{"formula": "trigonal ScCuCdP2 (scandium copper cadmium phosphide)", "sg": "P3m1, #156", "xc": "DFT-r2SCAN", "density [g/cm³]": 5.06, "cohesive energy [eV/atom]": 3.87, "states at Fermi level [per eV per atom]": 0.07}
{"formula": "hexagonal KW3O9", "sg": "P6/mmm, #191", "xc": "DFT-r2SCAN", "density [g/cm³]": 6.78, "energy above competing phases [meV/atom]": 8, "cohesive energy [eV/atom]": 6.23, "states at Fermi level [per eV per atom]": 0.11}